Simulation summary

The mean spectrum of 32 random O atoms in InGaZnO4 (amorphous, low density, 5.24 g/cm³) (non-defective, convolved with a 1 eV broadening function, energies calibrated using the peak observed for ZnO) was studied in LAK with a full core hole on r2SCAN geometries (remark: not checked against measurements; a learned potential made the glass), where its σ_peak of the O K-edge absorption (single peak) equals 0.92 Mb.